Relaxed structures from a DFT study of the reaction N-Ti(NH2)(NMe2)2* + NH3 → N-Ti(NH2)2(NMe2)* + HNMe2 (co-reactant's ligand exchange; following N-H* + Ti(NMe2)4 → N-Ti(NMe2)3* + HNMe2 and then N-Ti(NMe2)3* + NH3 → N-Ti(NH2)(NMe2)2* + HNMe2; the grafted Ti is bonded to one NH of the surface) on β-Si3N4(0001) with 6.0 NH2 and 6.0 NH per nm²

They can include metastable forms, forms that only their symmetry keeps from distorting, and reference structures, such as a clean host or a free molecule. Many lattices were held, and may come from another functional. Learned potentials proposed many of the starting structures, and made any amorphous part.

A slab (4 C, 58 H, 72 N, 45 Si and 1 Ti atoms), relaxed in r2SCAN+rVV10 with the first 60 atoms held:
180
Lattice="13.1581 0 0 -6.5791 11.3953 0 0 0 25" pbc="T T F"
H 10.907 0.976 6
H 6.859 1.361 6
H 1.971 1.461 6
H 4.328 4.775 6
H 0.28 5.159 6
H 8.55 5.26 6
H -2.251 8.573 6
H 6.859 8.958 6
H 1.971 9.058 6
H 4.546 1.866 6.36
H -0.657 2.727 6.36
H 9.269 3.005 6.359
H -2.033 5.664 6.36
H 5.922 6.525 6.36
H 2.689 6.803 6.359
H 4.546 9.463 6.36
H -0.657 10.323 6.36
H -3.89 10.602 6.359
N 8.772 0 7.197
Si 10.487 0.212 7.197
Si 7.731 1.379 7.197
Si 1.52 2.207 7.197
N -0.203 2.392 7.197
N 4.609 2.426 7.197
N 8.752 2.779 7.197
N 2.193 3.798 7.197
Si 3.908 4.011 7.197
Si 1.152 5.177 7.197
Si 8.099 6.006 7.197
N -1.97 6.225 7.197
N 6.376 6.191 7.197
N 2.173 6.577 7.197
N -4.386 7.597 7.197
Si -2.672 7.809 7.197
Si 7.731 8.975 7.197
Si 1.52 9.804 7.197
N -0.203 9.989 7.197
N 4.609 10.023 7.197
N -4.406 10.375 7.197
N 4.386 0 8.649
N 10.985 1.02 8.649
N 1.97 1.372 8.649
N 6.783 1.406 8.649
Si 5.059 1.591 8.649
Si -1.152 2.42 8.649
Si 9.251 3.586 8.649
N -2.193 3.799 8.649
N 4.406 4.818 8.649
N 0.203 5.205 8.649
N 8.549 5.171 8.649
Si -1.52 5.389 8.649
Si 5.427 6.218 8.649
Si 2.672 7.384 8.649
N 4.386 7.597 8.649
N -2.173 8.617 8.649
N 1.97 8.969 8.649
N 6.782 9.003 8.649
Si 5.059 9.188 8.649
Si -1.152 10.017 8.649
Si -3.908 11.183 8.649
Si 10.494 0.199 10.102
Si 7.739 1.386 10.1
Si 1.505 2.207 10.102
N -0.22 2.392 10.095
N 4.618 2.412 10.094
N 8.76 2.79 10.092
N 2.193 3.798 10.133
Si 3.914 3.997 10.101
Si 1.16 5.19 10.101
Si 8.085 6.009 10.099
N -1.961 6.211 10.094
N 6.36 6.19 10.094
N 2.182 6.592 10.096
N -4.385 7.598 10.131
Si -2.664 7.798 10.101
Si 7.738 8.988 10.102
Si 1.507 9.802 10.107
N -0.218 9.989 10.092
N 4.619 10.009 10.096
N -4.401 10.39 10.094
N 2.195 11.393 10.131
Si 9.244 3.605 11.546
N 4.383 0 11.641
N 10.993 1 11.556
N 1.948 1.374 11.557
N 6.797 1.417 11.552
Si 5.079 1.584 11.554
Si -1.164 2.406 11.556
N 10.964 3.798 11.65
N 4.413 4.798 11.555
N 0.217 5.22 11.557
N 8.535 5.178 11.551
Si -1.504 5.385 11.555
Si 5.415 6.205 11.554
Si 2.667 7.406 11.558
N 4.387 7.597 11.65
N -2.167 8.599 11.554
N 1.947 8.974 11.566
N 6.796 9.013 11.557
Si 5.076 9.184 11.557
Si -1.164 10.008 11.552
Si -3.914 11.197 11.556
N -0.155 2.439 12.939
N 4.57 2.447 12.937
N 8.733 2.734 12.925
N -2.02 6.249 12.936
N 6.422 6.215 12.935
N 2.193 6.511 12.938
N -0.162 10.034 12.93
N 4.568 10.056 12.935
N -4.407 10.32 12.938
Si 10.473 0.227 13.024
Si 7.718 1.359 13.021
Si 1.541 2.207 13.02
Si 3.905 4.016 13.016
Si 1.152 5.157 13.015
Si 8.116 6.007 13.013
Si -2.683 7.823 13.014
Si 7.721 8.959 13.022
Si 1.53 9.803 13.047
N 8.773 0.002 13.184
N 2.199 3.795 13.186
N 8.772 7.594 13.182
H 4.168 1.813 13.628
H 9.453 2.779 13.64
H -0.461 3.17 13.585
H -2.436 5.615 13.619
H 2.967 6.435 13.601
H 6.089 6.902 13.613
H -3.65 10.276 13.623
H -0.51 10.706 13.614
H 4.214 9.431 13.659
N 6.755 1.286 14.439
N 2.098 1.37 14.426
N 4.358 4.917 14.421
N 0.139 5.089 14.417
N 8.665 5.17 14.429
H 1.769 7.96 14.356
N -2.228 8.727 14.413
N 6.724 8.869 14.43
N 10.976 1.021 14.466
H 11.855 1.521 14.467
H 5.344 5.118 14.53
H -0.519 5.849 14.541
H -1.243 8.946 14.5
N 1.961 8.958 14.472
H 1.771 0.421 14.552
H 8.276 4.25 14.591
H 6.051 9.6 14.613
H 6.096 2.014 14.668
H 10.296 1.41 15.101
H 7.183 0.841 15.242
H 2.013 1.903 15.282
H 3.955 4.569 15.281
H 0.635 4.892 15.277
H 8.617 5.733 15.269
H -2.614 8.39 15.285
H 7.214 8.604 15.274
H 4.484 10.879 15.9
H 3.636 7.164 16.041
Ti 2.34 9.479 16.295
H -0.416 9.372 16.427
H -0.947 11.062 16.394
H 2.395 5.997 16.513
N 4.092 10.178 16.533
C 3.005 6.84 16.879
C -0.32 10.336 16.937
N 1.073 10.736 16.997
H 4.792 9.844 17.183
H 7.275 1.391 17.381
N 2.18 7.926 17.362
H 3.674 6.456 17.667
C 7.855 0.541 17.777
H 8.913 0.812 17.779
H -0.745 10.218 17.948
H 0.631 6.762 18.2
C 1.341 7.561 18.472
H 7.535 0.399 18.823
H 0.766 8.426 18.812
H 1.935 7.192 19.323

A slab (4 C, 58 H, 72 N, 45 Si and 1 Ti atoms), relaxed in r2SCAN+rVV10 with the first 60 atoms held:
180
Lattice="13.1581 0 0 -6.5791 11.3953 0 0 0 25" pbc="T T F"
H 10.907 0.976 6
H 6.859 1.361 6
H 1.971 1.461 6
H 4.328 4.775 6
H 0.28 5.159 6
H 8.55 5.26 6
H -2.251 8.573 6
H 6.859 8.958 6
H 1.971 9.058 6
H 4.546 1.866 6.36
H -0.657 2.727 6.36
H 9.269 3.005 6.359
H -2.033 5.664 6.36
H 5.922 6.525 6.36
H 2.689 6.803 6.359
H 4.546 9.463 6.36
H -0.657 10.323 6.36
H -3.89 10.602 6.359
N 8.772 0 7.197
Si 10.487 0.212 7.197
Si 7.731 1.379 7.197
Si 1.52 2.207 7.197
N -0.203 2.392 7.197
N 4.609 2.426 7.197
N 8.752 2.779 7.197
N 2.193 3.798 7.197
Si 3.908 4.011 7.197
Si 1.152 5.177 7.197
Si 8.099 6.006 7.197
N -1.97 6.225 7.197
N 6.376 6.191 7.197
N 2.173 6.577 7.197
N -4.386 7.597 7.197
Si -2.672 7.809 7.197
Si 7.731 8.975 7.197
Si 1.52 9.804 7.197
N -0.203 9.989 7.197
N 4.609 10.023 7.197
N -4.406 10.375 7.197
N 4.386 0 8.649
N 10.985 1.02 8.649
N 1.97 1.372 8.649
N 6.783 1.406 8.649
Si 5.059 1.591 8.649
Si -1.152 2.42 8.649
Si 9.251 3.586 8.649
N -2.193 3.799 8.649
N 4.406 4.818 8.649
N 0.203 5.205 8.649
N 8.549 5.171 8.649
Si -1.52 5.389 8.649
Si 5.427 6.218 8.649
Si 2.672 7.384 8.649
N 4.386 7.597 8.649
N -2.173 8.617 8.649
N 1.97 8.969 8.649
N 6.782 9.003 8.649
Si 5.059 9.188 8.649
Si -1.152 10.017 8.649
Si -3.908 11.183 8.649
Si 10.494 0.199 10.102
Si 7.739 1.386 10.101
Si 1.505 2.207 10.102
N -0.22 2.392 10.095
N 4.618 2.413 10.094
N 8.76 2.79 10.092
N 2.193 3.798 10.133
Si 3.914 3.997 10.101
Si 1.16 5.191 10.101
Si 8.085 6.009 10.099
N -1.961 6.211 10.094
N 6.361 6.19 10.093
N 2.182 6.592 10.096
N -4.386 7.598 10.13
Si -2.665 7.798 10.1
Si 7.738 8.988 10.102
Si 1.506 9.802 10.108
N -0.219 9.989 10.092
N 4.619 10.009 10.095
N -4.401 10.39 10.094
N 2.195 11.393 10.132
Si 9.244 3.604 11.547
N 4.382 0 11.642
N 10.993 1 11.557
N 1.948 1.375 11.557
N 6.797 1.416 11.553
Si 5.079 1.584 11.554
Si -1.164 2.406 11.557
N 4.413 4.798 11.554
N 0.217 5.22 11.557
N 8.535 5.178 11.551
Si -1.504 5.385 11.555
Si 5.415 6.206 11.553
Si 2.667 7.405 11.557
N 4.387 7.597 11.648
N -2.168 8.6 11.553
N 1.946 8.973 11.566
N 6.795 9.014 11.556
Si 5.075 9.184 11.556
Si -1.164 10.008 11.552
Si -3.914 11.198 11.556
N 10.963 3.798 11.651
N -0.155 2.439 12.94
N 4.57 2.447 12.937
N 8.732 2.733 12.926
N -2.021 6.25 12.935
N 6.421 6.215 12.934
N 2.194 6.511 12.939
N -0.162 10.032 12.93
N 4.567 10.054 12.935
N -4.408 10.321 12.938
Si 10.472 0.225 13.025
Si 7.718 1.358 13.023
Si 1.541 2.207 13.021
Si 3.905 4.016 13.015
Si 1.152 5.158 13.015
Si 8.115 6.008 13.012
Si -2.685 7.824 13.013
Si 7.72 8.959 13.022
Si 1.53 9.802 13.048
N 8.772 0.001 13.186
N 2.199 3.796 13.187
N 8.771 7.595 13.181
H 4.166 1.814 13.628
H 9.447 2.787 13.644
H -0.462 3.169 13.587
H -2.436 5.616 13.619
H 2.97 6.431 13.598
H 6.088 6.903 13.612
H -3.65 10.275 13.621
H -0.511 10.704 13.614
H 4.211 9.428 13.657
H 1.776 7.956 14.35
N 6.756 1.286 14.442
N 2.099 1.371 14.427
N 4.358 4.919 14.418
N 0.138 5.094 14.416
N 8.663 5.17 14.429
N -2.233 8.73 14.41
N 6.723 8.871 14.429
N 10.978 1.013 14.471
H 11.858 1.51 14.469
H 5.344 5.122 14.528
H -0.52 5.854 14.533
H -1.25 8.949 14.505
N 1.961 8.955 14.472
H 1.773 0.422 14.553
H 8.269 4.253 14.592
H 6.05 9.604 14.611
H 6.091 2.009 14.669
H 10.297 1.416 15.096
H 7.173 0.833 15.246
H 2.009 1.904 15.283
H 3.952 4.576 15.279
H 0.636 4.907 15.277
H 8.617 5.734 15.269
H -2.631 8.405 15.281
H 7.211 8.606 15.274
H 4.446 10.881 15.909
H 3.624 7.16 16.028
Ti 2.318 9.461 16.304
H -0.98 10.982 16.371
H -0.431 9.298 16.455
H 2.43 5.967 16.554
N 4.053 10.191 16.554
C 3.025 6.835 16.888
C -0.354 10.276 16.942
N 1.033 10.694 17.015
H 4.743 9.9 17.236
H 7.206 1.343 17.405
N 2.181 7.905 17.372
H 3.725 6.484 17.664
C 7.792 0.497 17.803
H 8.846 0.781 17.816
H -0.794 10.178 17.948
H 0.704 6.693 18.269
C 1.376 7.536 18.506
H 7.462 0.346 18.844
H 0.764 8.38 18.83
H 2.001 7.22 19.357

A slab (4 C, 58 H, 72 N, 45 Si and 1 Ti atoms), relaxed in r2SCAN+rVV10 with the first 60 atoms held:
180
Lattice="13.1581 0 0 -6.5791 11.3953 0 0 0 25" pbc="T T F"
H 10.907 0.976 6
H 6.859 1.361 6
H 1.971 1.461 6
H 4.328 4.775 6
H 0.28 5.159 6
H 8.55 5.26 6
H -2.251 8.573 6
H 6.859 8.958 6
H 1.971 9.058 6
H 4.546 1.866 6.36
H -0.657 2.727 6.36
H 9.269 3.005 6.359
H -2.033 5.664 6.36
H 5.922 6.525 6.36
H 2.689 6.803 6.359
H 4.546 9.463 6.36
H -0.657 10.323 6.36
H -3.89 10.602 6.359
N 8.772 0 7.197
Si 10.487 0.212 7.197
Si 7.731 1.379 7.197
Si 1.52 2.207 7.197
N -0.203 2.392 7.197
N 4.609 2.426 7.197
N 8.752 2.779 7.197
N 2.193 3.798 7.197
Si 3.908 4.011 7.197
Si 1.152 5.177 7.197
Si 8.099 6.006 7.197
N -1.97 6.225 7.197
N 6.376 6.191 7.197
N 2.173 6.577 7.197
N -4.386 7.597 7.197
Si -2.672 7.809 7.197
Si 7.731 8.975 7.197
Si 1.52 9.804 7.197
N -0.203 9.989 7.197
N 4.609 10.023 7.197
N -4.406 10.375 7.197
N 4.386 0 8.649
N 10.985 1.02 8.649
N 1.97 1.372 8.649
N 6.783 1.406 8.649
Si 5.059 1.591 8.649
Si -1.152 2.42 8.649
Si 9.251 3.586 8.649
N -2.193 3.799 8.649
N 4.406 4.818 8.649
N 0.203 5.205 8.649
N 8.549 5.171 8.649
Si -1.52 5.389 8.649
Si 5.427 6.218 8.649
Si 2.672 7.384 8.649
N 4.386 7.597 8.649
N -2.173 8.617 8.649
N 1.97 8.969 8.649
N 6.782 9.003 8.649
Si 5.059 9.188 8.649
Si -1.152 10.017 8.649
Si -3.908 11.183 8.649
Si 10.494 0.2 10.104
Si 7.74 1.389 10.102
Si 1.505 2.208 10.101
N -0.22 2.392 10.094
N 4.618 2.414 10.093
N 8.762 2.791 10.095
N 2.192 3.799 10.132
Si 3.914 3.997 10.1
Si 1.159 5.19 10.102
Si 8.086 6.005 10.102
N -1.962 6.211 10.094
N 6.361 6.188 10.094
N 2.182 6.591 10.094
N -4.386 7.596 10.13
Si -2.664 7.797 10.101
Si 7.739 8.987 10.1
Si 1.506 9.802 10.106
N -0.218 9.989 10.091
N 4.617 10.009 10.095
N -4.4 10.39 10.093
N 2.195 11.393 10.134
Si -1.165 10.009 11.549
N 4.385 0.003 11.637
N 10.995 0.998 11.563
N 1.947 1.376 11.555
N 6.799 1.422 11.554
Si 5.081 1.587 11.553
Si -1.164 2.409 11.556
Si 9.245 3.599 11.558
N -2.194 3.799 11.648
N 4.412 4.799 11.555
N 0.216 5.226 11.558
N 8.53 5.172 11.557
Si -1.506 5.387 11.557
Si 5.418 6.203 11.554
Si 2.668 7.401 11.555
N 4.387 7.592 11.644
N -2.167 8.601 11.552
N 1.943 8.968 11.564
N 6.794 9.016 11.553
Si 5.075 9.178 11.553
Si -3.912 11.201 11.552
N -0.156 2.438 12.936
N 4.558 2.448 12.932
N 8.754 2.718 12.939
N 6.421 6.219 12.938
N -2.019 6.253 12.939
N 2.197 6.514 12.943
N -0.166 10.032 12.93
N 4.552 10.034 12.934
N -4.401 10.324 12.933
Si 10.477 0.217 13.023
Si 7.719 1.358 13.027
Si 1.538 2.21 13.017
Si 3.899 4.018 13.013
Si 1.147 5.161 13.018
Si 8.117 6.008 13.018
Si -2.683 7.828 13.015
Si 7.727 8.965 13.012
Si 1.524 9.803 13.037
N 2.194 3.799 13.182
N -4.387 7.598 13.178
N 2.194 11.39 13.19
H 4.145 1.813 13.616
H 9.5 2.686 13.635
H -0.482 3.138 13.605
H -2.444 5.62 13.618
H 2.989 6.403 13.582
H 6.087 6.907 13.614
H 4.188 9.399 13.643
H -3.64 10.271 13.613
H -0.501 10.727 13.599
H 1.868 7.946 14.334
N 10.972 1.091 14.434
N 6.71 1.283 14.412
N 2.096 1.375 14.423
H 11.948 1.369 14.419
N 4.339 4.925 14.419
N 0.142 5.096 14.421
N 8.679 5.175 14.424
N -2.247 8.744 14.411
N 6.737 8.897 14.424
H 1.789 0.42 14.547
H 5.322 5.133 14.541
H -0.532 5.84 14.543
H -1.273 8.999 14.513
N 1.96 8.959 14.472
H 6.03 2.007 14.584
H 8.362 4.224 14.563
H 6.061 9.634 14.582
H 10.769 0.609 15.303
H 7.089 0.864 15.253
H 2.015 1.905 15.281
H 3.925 4.581 15.277
H 0.637 4.901 15.282
H 8.626 5.711 15.28
H -2.642 8.418 15.283
H 7.256 8.691 15.268
H 8.95 0.801 16.056
H 3.677 7.18 16.058
H 5.395 7.542 16.113
H -0.14 7.925 16.094
Ti 2.346 9.556 16.248
N 8.673 0.022 16.645
C 4.444 7.702 16.641
N 4.131 9.111 16.771
H 6.108 9.783 17.098
C 0.065 7.867 17.165
H 0.141 6.801 17.439
H 8.255 0.38 17.496
N 1.28 8.579 17.491
C 5.103 9.835 17.55
H 4.508 7.213 17.629
H 4.819 10.887 17.63
H -0.805 8.278 17.704
H 5.194 9.426 18.571
C 1.651 8.436 18.881
H 2.591 8.957 19.084
H 1.78 7.378 19.161
H 0.88 8.855 19.547

A slab (4 C, 58 H, 72 N, 45 Si and 1 Ti atoms), relaxed in r2SCAN+rVV10 with the first 60 atoms held:
180
Lattice="13.1581 0 0 -6.5791 11.3953 0 0 0 25" pbc="T T F"
H 10.907 0.976 6
H 6.859 1.361 6
H 1.971 1.461 6
H 4.328 4.775 6
H 0.28 5.159 6
H 8.55 5.26 6
H -2.251 8.573 6
H 6.859 8.958 6
H 1.971 9.058 6
H 4.546 1.866 6.36
H -0.657 2.727 6.36
H 9.268 3.005 6.359
H -2.033 5.664 6.36
H 5.922 6.525 6.36
H 2.69 6.803 6.359
H 4.546 9.463 6.36
H -0.657 10.323 6.36
H -3.89 10.602 6.359
N 8.772 0 7.197
Si 10.487 0.212 7.197
Si 7.731 1.378 7.197
Si 1.52 2.207 7.197
N -0.203 2.392 7.197
N 4.609 2.426 7.197
N 8.752 2.779 7.197
N 2.193 3.798 7.197
Si 3.908 4.011 7.197
Si 1.152 5.177 7.197
Si 8.099 6.006 7.197
N -1.97 6.225 7.197
N 6.376 6.19 7.197
N 2.173 6.577 7.197
N -4.386 7.597 7.197
Si -2.672 7.809 7.197
Si 7.731 8.975 7.197
Si 1.52 9.804 7.197
N -0.203 9.989 7.197
N 4.609 10.023 7.197
N -4.406 10.375 7.197
N 4.386 0 8.649
N 10.985 1.02 8.649
N 1.97 1.372 8.649
N 6.782 1.406 8.649
Si 5.059 1.591 8.649
Si -1.152 2.42 8.649
Si 9.251 3.586 8.649
N -2.193 3.798 8.649
N 4.406 4.818 8.649
N 0.203 5.205 8.649
N 8.549 5.171 8.649
Si -1.52 5.39 8.649
Si 5.427 6.218 8.649
Si 2.672 7.384 8.649
N 4.386 7.597 8.649
N -2.173 8.617 8.649
N 1.97 8.969 8.649
N 6.782 9.003 8.649
Si 5.059 9.188 8.649
Si -1.152 10.017 8.649
Si -3.908 11.183 8.649
Si 10.494 0.199 10.102
Si 7.739 1.386 10.101
Si 1.505 2.207 10.102
N -0.22 2.392 10.095
N 4.617 2.412 10.095
N 8.76 2.79 10.092
N 2.193 3.798 10.134
Si 3.914 3.997 10.101
Si 1.16 5.191 10.102
Si 8.085 6.009 10.099
N -1.961 6.211 10.095
N 6.36 6.19 10.094
N 2.182 6.592 10.096
N -4.386 7.598 10.13
Si -2.665 7.798 10.101
Si 7.737 8.988 10.102
Si 1.506 9.802 10.108
N -0.219 9.989 10.093
N 4.619 10.009 10.096
N -4.401 10.39 10.095
N 2.195 11.393 10.132
Si 9.244 3.604 11.546
N 4.382 0 11.643
N 10.992 1 11.557
N 1.948 1.375 11.557
N 6.797 1.416 11.553
Si 5.078 1.584 11.555
Si -1.164 2.406 11.556
N 4.412 4.799 11.555
N 0.217 5.22 11.557
N 8.535 5.178 11.551
Si -1.504 5.385 11.555
Si 5.416 6.205 11.554
Si 2.668 7.406 11.558
N 4.387 7.597 11.65
N -2.168 8.6 11.554
N 1.946 8.973 11.566
N 6.795 9.014 11.557
Si 5.076 9.184 11.557
Si -1.164 10.008 11.552
Si -3.914 11.197 11.557
N 10.964 3.798 11.65
N -0.156 2.439 12.94
N 4.571 2.448 12.938
N 8.734 2.733 12.925
N -2.02 6.249 12.935
N 6.422 6.214 12.935
N 2.193 6.511 12.939
N -0.163 10.032 12.931
N 4.568 10.055 12.935
N -4.407 10.32 12.939
Si 10.472 0.226 13.024
Si 7.719 1.358 13.022
Si 1.54 2.207 13.021
Si 3.904 4.017 13.016
Si 1.152 5.158 13.016
Si 8.116 6.007 13.013
Si -2.684 7.824 13.014
Si 7.721 8.959 13.022
Si 1.53 9.802 13.048
N 8.772 0.001 13.185
N 2.198 3.796 13.187
N 8.772 7.594 13.182
H 4.168 1.814 13.629
H 9.454 2.777 13.639
H -0.462 3.17 13.586
H -2.434 5.615 13.619
H 2.97 6.432 13.599
H 6.088 6.902 13.613
H -3.65 10.276 13.622
H -0.513 10.7 13.618
H 4.215 9.429 13.658
N 6.757 1.288 14.442
N 2.097 1.37 14.427
N 4.354 4.92 14.421
N 0.14 5.093 14.418
N 8.664 5.169 14.429
H 1.773 7.957 14.354
N -2.231 8.727 14.414
N 6.724 8.868 14.429
N 10.972 1.021 14.467
H 11.85 1.522 14.477
H 5.34 5.12 14.535
H -0.517 5.853 14.543
H -1.247 8.938 14.515
N 1.961 8.956 14.474
H 1.771 0.421 14.552
H 8.277 4.248 14.589
H 6.05 9.599 14.614
H 6.097 2.016 14.668
H 10.29 1.395 15.109
H 7.183 0.845 15.247
H 2.008 1.903 15.283
H 3.944 4.577 15.28
H 0.638 4.896 15.277
H 8.618 5.73 15.27
H -2.635 8.4 15.282
H 7.211 8.601 15.274
H 4.485 10.869 15.896
H 3.598 7.109 16.045
Ti 2.341 9.469 16.298
H -0.939 11.054 16.409
H -0.416 9.362 16.453
N 4.089 10.176 16.535
H 2.393 5.959 16.638
C 3.01 6.827 16.927
C -0.316 10.329 16.957
N 1.079 10.723 17.013
H 4.777 9.872 17.212
H 7.311 1.384 17.402
N 2.196 7.929 17.388
H 3.718 6.492 17.703
C 7.871 0.52 17.802
H 8.933 0.773 17.818
H -0.74 10.22 17.968
H 0.711 6.783 18.358
C 1.408 7.616 18.551
H 7.534 0.379 18.842
H 0.825 8.486 18.858
H 2.044 7.315 19.399

A slab (4 C, 58 H, 72 N, 45 Si and 1 Ti atoms), relaxed in r2SCAN+rVV10 with the first 60 atoms held:
180
Lattice="13.1581 0 0 -6.5791 11.3953 0 0 0 27.5" pbc="T T F"
H 10.907 0.976 6
H 6.859 1.361 6
H 1.971 1.461 6
H 4.328 4.775 6
H 0.28 5.159 6
H 8.55 5.26 6
H -2.251 8.573 6
H 6.859 8.958 6
H 1.971 9.058 6
H 4.546 1.866 6.36
H -0.657 2.727 6.36
H 9.269 3.005 6.359
H -2.033 5.664 6.36
H 5.922 6.525 6.36
H 2.689 6.803 6.359
H 4.546 9.463 6.36
H -0.657 10.323 6.36
H -3.89 10.602 6.359
N 8.772 0 7.197
Si 10.487 0.212 7.197
Si 7.731 1.379 7.197
Si 1.52 2.207 7.197
N -0.203 2.392 7.197
N 4.609 2.426 7.197
N 8.752 2.779 7.197
N 2.193 3.798 7.197
Si 3.908 4.011 7.197
Si 1.152 5.177 7.197
Si 8.099 6.006 7.197
N -1.97 6.225 7.197
N 6.376 6.191 7.197
N 2.173 6.577 7.197
N -4.386 7.597 7.197
Si -2.672 7.809 7.197
Si 7.731 8.975 7.197
Si 1.52 9.804 7.197
N -0.203 9.989 7.197
N 4.609 10.023 7.197
N -4.406 10.375 7.197
N 4.386 0 8.649
N 10.985 1.02 8.649
N 1.97 1.372 8.649
N 6.783 1.406 8.649
Si 5.059 1.591 8.649
Si -1.152 2.42 8.649
Si 9.251 3.586 8.649
N -2.193 3.799 8.649
N 4.406 4.818 8.649
N 0.203 5.205 8.649
N 8.549 5.171 8.649
Si -1.52 5.389 8.649
Si 5.427 6.218 8.649
Si 2.672 7.384 8.649
N 4.386 7.597 8.649
N -2.173 8.617 8.649
N 1.97 8.969 8.649
N 6.782 9.003 8.649
Si 5.059 9.188 8.649
Si -1.152 10.017 8.649
Si -3.908 11.183 8.649
Si 10.494 0.199 10.102
Si 7.739 1.386 10.1
Si 1.505 2.207 10.102
N -0.22 2.393 10.094
N 4.617 2.412 10.094
N 8.76 2.79 10.092
N 2.193 3.798 10.134
Si 3.914 3.997 10.1
Si 1.161 5.19 10.101
Si 8.085 6.009 10.098
N -1.961 6.211 10.094
N 6.36 6.19 10.093
N 2.182 6.592 10.096
N -4.386 7.598 10.13
Si -2.665 7.797 10.1
Si 7.738 8.988 10.102
Si 1.506 9.803 10.107
N -0.218 9.989 10.092
N 4.619 10.009 10.095
N -4.4 10.39 10.094
N 2.195 11.393 10.131
Si 9.245 3.605 11.546
N 4.383 0 11.642
N 10.993 1.001 11.556
N 1.948 1.374 11.557
N 6.797 1.417 11.552
Si 5.078 1.584 11.554
Si -1.164 2.407 11.555
N 10.964 3.798 11.65
N 4.413 4.799 11.555
N 0.218 5.22 11.557
N 8.535 5.178 11.55
Si -1.504 5.386 11.555
Si 5.416 6.206 11.554
Si 2.667 7.405 11.557
N 4.387 7.597 11.65
N -2.167 8.6 11.553
N 1.946 8.973 11.564
N 6.795 9.014 11.556
Si 5.075 9.185 11.557
Si -1.163 10.008 11.552
Si -3.913 11.197 11.557
N -0.155 2.439 12.939
N 4.571 2.447 12.937
N 8.733 2.735 12.925
N -2.021 6.249 12.935
N 6.422 6.215 12.935
N 2.193 6.511 12.939
N -0.162 10.032 12.93
N 4.568 10.056 12.935
N -4.406 10.32 12.939
Si 10.472 0.227 13.022
Si 7.718 1.359 13.02
Si 1.54 2.207 13.02
Si 3.905 4.016 13.015
Si 1.152 5.157 13.015
Si 8.116 6.007 13.012
Si -2.683 7.824 13.013
Si 7.721 8.959 13.022
Si 1.531 9.804 13.045
N 8.772 0.003 13.18
N 2.199 3.795 13.185
N -4.386 7.595 13.18
H 4.168 1.814 13.628
H 9.45 2.784 13.641
H -0.461 3.171 13.584
H -2.435 5.614 13.618
H 2.969 6.431 13.599
H 6.09 6.904 13.612
H -3.65 10.276 13.624
H -0.509 10.705 13.614
H 4.213 9.431 13.658
H 1.781 7.959 14.349
N 6.756 1.285 14.438
N 2.097 1.371 14.427
N 4.358 4.919 14.419
N 0.139 5.09 14.417
N 8.664 5.17 14.428
N -2.227 8.726 14.413
N 6.725 8.867 14.429
N 10.974 1.02 14.465
H 11.853 1.521 14.467
H 5.344 5.122 14.526
H -0.518 5.849 14.543
H -1.243 8.943 14.5
N 1.966 8.958 14.468
H 1.77 0.421 14.553
H 8.273 4.251 14.589
H 6.048 9.595 14.614
H 6.098 2.013 14.669
H 10.292 1.411 15.098
H 7.183 0.837 15.24
H 2.009 1.904 15.283
H 3.956 4.571 15.28
H 0.635 4.887 15.275
H 8.613 5.734 15.268
H -2.611 8.383 15.285
H 7.216 8.605 15.274
H 4.484 10.872 15.891
H 3.626 7.147 16.037
Ti 2.343 9.473 16.292
H -0.407 9.361 16.441
H -0.94 11.05 16.382
H 2.385 5.988 16.526
N 4.094 10.173 16.528
C 3.001 6.832 16.882
C -0.313 10.334 16.936
N 1.08 10.737 16.989
H 4.785 9.872 17.204
H 7.288 1.397 17.357
N 2.184 7.923 17.365
H 3.675 6.45 17.666
C 7.864 0.546 17.76
H 8.923 0.814 17.761
H -0.737 10.23 17.949
H 0.636 6.767 18.215
C 1.347 7.567 18.48
H 7.542 0.414 18.806
H 0.775 8.434 18.817
H 1.944 7.202 19.33
